Computed values

Task: estimate the r2SCAN+rVV10 result for GaYRb2Cl6 (R-3, No. 148).
Answer: density of states effective mass for electrons 1.8 m₀, effective density of states in the conduction band at 300 K 6e+19 per cm³, spacing of the two lowest CBs 0.39 eV, hole effective mass 1.2 m₀, mh* (DOS) 2.7 m₀ and effective valence band density of states (300 K) 1.1e+20 per cm³

Task: estimate the r2SCAN+rVV10 result for Cu6Br5Cl (P3m1, No. 156).
Answer: density of states effective mass for electrons 0.30 m₀, effective density of states in the conduction band at 300 K 4.1e+18 per cm³, spacing of the two lowest CBs 0.60 eV, hole effective mass 4.3 m₀, mh* (DOS) 10 m₀ and effective valence band density of states (300 K) 8.1e+20 per cm³

Q: What does r2SCAN meta-GGA give for NaBiC2O6 (C2/c, No. 15)?
A: The density of states effective mass for electrons is 3.1 m₀, the effective density of states in the conduction band at 300 K is 1.4e+20 per cm³, the spacing of the two lowest CBs is 0.16 eV, the hole effective mass is 4.2 m₀, the mh* (DOS) is 7.0 m₀ and the effective valence band density of states (300 K) is 4.6e+20 per cm³.

Q: What does r2SCAN+rVV10 give for ordered CaI1.5Br0.5 (P-3m1, No. 164)?
A: The density of states effective mass for electrons is 2.1 m₀, the effective density of states in the conduction band at 300 K is 7.9e+19 per cm³, the spacing of the two lowest CBs is 0.00 eV, the hole effective mass is 1.1 m₀, the mh* (DOS) is 1.5 m₀ and the effective valence band density of states (300 K) is 4.8e+19 per cm³.

Q: What does r2SCAN+rVV10 give for K2GeSeS2 (C2/m, No. 12)?
A: The density of states effective mass for electrons is 1.0 m₀, the effective density of states in the conduction band at 300 K is 2.6e+19 per cm³, the spacing of the two lowest CBs is 0.85 eV, the hole effective mass is 1.8 m₀, the mh* (DOS) is 1.9 m₀ and the effective valence band density of states (300 K) is 6.5e+19 per cm³.

Q: What does r2SCAN+rVV10 give for ReF5 (C2/c)?
A: The density of states effective mass for electrons is 16 m₀, the effective density of states in the conduction band at 300 K is 1.6e+21 per cm³, the energy offset of the next same-spin conduction band is 0.57 eV, the hole effective mass is 13 m₀, the mh* (DOS) is 16 m₀ and the effective valence band density of states (300 K) is 1.5e+21 per cm³.

Task: estimate the r2SCAN+rVV10 result for ZnTe (P42/mnm, No. 136).
Answer: density of states effective mass for electrons 0.17 m₀, effective density of states in the conduction band at 300 K 1.7e+18 per cm³, spacing of the two lowest CBs 0.00 eV, hole effective mass 0.79 m₀, mh* (DOS) 1.5 m₀ and effective valence band density of states (300 K) 4.6e+19 per cm³
Experiment gives ZnTe (F-43m) a hole mass of 0.6 m_e (300 K).

Task: estimate the r2SCAN meta-GGA result for ErNaSe2 (R-3m, No. 166).
Answer: density of states effective mass for electrons 1.4 m₀, effective density of states in the conduction band at 300 K 4e+19 per cm³, spacing of the two lowest CBs 2.38 eV, hole effective mass 0.73 m₀, mh* (DOS) 1.5 m₀ and effective valence band density of states (300 K) 4.6e+19 per cm³

Task: estimate the r2SCAN meta-GGA result for PuTbBaO6 (P-31c, No. 163).
Answer: density of states effective mass for electrons 13 m₀, effective density of states in the conduction band at 300 K 1.1e+21 per cm³, energy offset of the next same-spin conduction band 0.00 eV, energy separation to the opposite-spin conduction band minimum 0.15 eV, hole effective mass 4.3 m₀ and mh* (DOS) 2.8 m₀

Task: estimate the r2SCAN+rVV10 result for SrLaAsS (R3m).
Answer: density of states effective mass for electrons 0.96 m₀, effective density of states in the conduction band at 300 K 2.4e+19 per cm³, spacing of the two lowest CBs 1.89 eV, hole effective mass 0.89 m₀, mh* (DOS) 1.4 m₀ and effective valence band density of states (300 K) 4.3e+19 per cm³

Task: estimate the r2SCAN+U result for Tl3NiMn2F9 (P-3m1).
Answer: density of states effective mass for electrons 1.5 m₀, effective density of states in the conduction band at 300 K 4.6e+19 per cm³, energy offset of the next same-spin conduction band 0.50 eV, hole effective mass 22 m₀, mh* (DOS) 29 m₀ and effective valence band density of states (300 K) 3.9e+21 per cm³

Task: estimate the r2SCAN+rVV10 result for Mo3Se2S4 (P3m1, No. 156).
Answer: density of states effective mass for electrons 2.1 m₀, effective density of states in the conduction band at 300 K 7.7e+19 per cm³, spacing of the two lowest CBs 0.01 eV, hole effective mass 1.0 m₀, mh* (DOS) 1.1 m₀ and effective valence band density of states (300 K) 2.8e+19 per cm³

Q: What does r2SCAN+rVV10 give for TiPu2Tl2S6 (C2/m, No. 12)?
A: The density of states effective mass for electrons is 1.5 m₀, the effective density of states in the conduction band at 300 K is 4.5e+19 per cm³, the energy offset of the next same-spin conduction band is 0.12 eV, the energy separation to the opposite-spin conduction band minimum is 0.38 eV, the hole effective mass is 0.77 m₀ and the mh* (DOS) is 1.0 m₀.

Q: What does r2SCAN meta-GGA give for KOH (P21/c, No. 14)?
A: The density of states effective mass for electrons is 0.46 m₀, the effective density of states in the conduction band at 300 K is 7.9e+18 per cm³, the spacing of the two lowest CBs is 1.98 eV, the hole effective mass is 2.8 m₀, the mh* (DOS) is 4.9 m₀ and the effective valence band density of states (300 K) is 2.7e+20 per cm³.

Q: What does r2SCAN+rVV10 give for TaRb3Te4 (I-43m, No. 217)?
A: The density of states effective mass for electrons is 1.5 m₀, the effective density of states in the conduction band at 300 K is 4.4e+19 per cm³, the spacing of the two lowest CBs is 0.00 eV, the hole effective mass is 0.99 m₀, the mh* (DOS) is 2.0 m₀ and the effective valence band density of states (300 K) is 7.2e+19 per cm³.

Q: What does r2SCAN meta-GGA give for NpCeLi2S4 (P2/m, No. 10)?
A: The density of states effective mass for electrons is 0.95 m₀, the effective density of states in the conduction band at 300 K is 2.3e+19 per cm³, the energy offset of the next same-spin conduction band is 0.04 eV, the mh* (DOS) is 16 m₀, the effective valence band density of states (300 K) is 1.5e+21 per cm³ and the spacing between the uppermost valence band and the next one of like spin is 0.19 eV.